With r2SCAN+rVV10, we obtain for the reaction C2H6ClSi* + H2 → C2H7ClSi + H* at a full inhibitor layer of dichlorodimethylsilane (bound by SiMe2Cl2 + H* → SiC2H6Cl* + HCl; 2.8 per nm²) on amorphous SiO2 surface with an OH density of 4.1 nm⁻² (1.45 nm² of surface per supercell) (remark: one patch of a glass that a learned potential made; the slab has a lower form) a H-O distance of the bond formed in the reaction, in the product geometry of 0.97 Å.

Calculations on the reaction MoOCl3* + H2 → MoHCl3(OH)* on a-WO3:OH (4.1 nm⁻², W native-oxide model) after MoOCl4 chemisorption, O-H* + MoOCl4 → O-MoOCl3* + HCl (1.46 nm² of surface per supercell) with r2SCAN+rVV10 (remark: one patch of a glass that a learned potential made; the precursor's own reaction is doubtful) yield a H-O distance of the bond formed in the reaction, in the product geometry of 0.97 Å and a Mo-H distance of the bond formed in the reaction, in the product geometry of 1.64 Å.